Simulation summary

compound	space group	functional	magnetic moment [Bohr magnetons per atom]
Fe$_{25}$Si$_9$	P$\bar{3}$, No. 147	r²SCAN	1.7